compound  case  functional  remark  result
a-In–Ga–Zn–O with cation ratio In:Ga:Zn = 1:2:1  Ga atom (bonded to 4 O; 3.60 Å from the defect) at an O vacancy (charge +2; the missing O was bonded to 1 In, 1 Ga and 1 Zn; nearest metals Zn at 2.1 Å, Ga at 2.7 Å, In at 2.9 Å, Zn at 3.4 Å and Ga at 3.5 Å)  r²SCAN  such values missed their lab check; a learned potential made the glass; includes a lasting rearrangement of the glass  ⁷¹Ga quadrupole coupling constant (C_Q) 22.7 MHz; EFG asymmetry parameter η 0.20
a-In–Ga–Zn–O with cation ratio In:Ga:Zn = 1:3:6  Ga atom (bonded to 4 O at 1.84 to 1.90 Å), undefected host, quenched structure no. 2  LAK on r2SCAN geometries  such values missed their lab check; a learned potential made the glass  ⁷¹Ga quadrupole coupling constant (C_Q) 13.7 MHz
a-InGaO (In:Ga = 1:2)  Ga atom (bonded to 4 O; 3.71 Å from the defect) at an O vacancy holding one H (charge +1; as H on metal; the missing O was bonded to 4 In; nearest metals In at 2.1 Å, In at 2.2 Å, In at 2.3 Å, Ga at 3.3 Å and In at 3.6 Å)  HSE06 on r2SCAN geometries  such values missed their lab check; a learned potential made the glass  ⁷¹Ga quadrupole coupling constant (C_Q) 22.5 MHz
amorphous InGaZnO4 of low density (4.75 g/cm³)  Ga atom (bonded to 4 O; 3.62 Å from the defect) at an O vacancy (charge +2; the missing O was bonded to 2 In and 2 Zn; nearest metals Zn at 1.9 Å, Zn at 2.3 Å, In at 2.3 Å, In at 3.0 Å and Zn at 3.3 Å)  r²SCAN  such values missed their lab check; a learned potential made the glass; the structure isn't a minimum in HSE06; includes a lasting rearrangement of the glass  ⁷¹Ga quadrupole coupling constant (C_Q) 27.1 MHz; EFG asymmetry parameter η 0.26